DFT results

TiSi2 (Cmcm), Au migration by the vacancy mechanism, on Si's site, paired with a vacancy of Si, axes a < c < b
functional: PBEsol on r2SCAN geometries
remark: not checked against measurements
binding energy of the solute–vacancy pair (positive values mean binding): -0.17 eV

gas-phase dissociative ionization e⁻ + BMe3(PMe3) → BMe2(PMe3) + CH3⁺ + 2 e⁻
functional: ωB97M-V//ωB97X-D3(BJ)
remark: not checked against measurements
thermochemical reaction threshold ΔE(0 K): 13.42 eV

16.4 S atoms nm⁻² on initially bare CoSi2(111) ending in a Si-Co-Si trilayer, removal of one surface atom as Co(g), 1.10 nm² cell
functional: rev-vdW-DF2//r2SCAN+rVV10
remark: not checked against measurements; a rebuilt layer, which a real surface needn't reach; an upper bound
minimum removal energy over the sites sampled, any ligands coming from the surface: 5.73 eV

bare Ge(100), with buckled dimers (p(2×2)), O atom (bonded to C and Al, and to Ge of the surface) of intact adsorbed AlMe2(OiPr), coverage 0.78 per nm²
functional: r2SCAN on r2SCAN+rVV10 geometries
O Bader charge (ground state): -1.33 e
QTAIM charge of O in the presence of the core hole, including the hole's charge: -0.81 e
gain in QTAIM electron population of the adsorbate due to the core hole (exaggerates the charge transfer): 0.26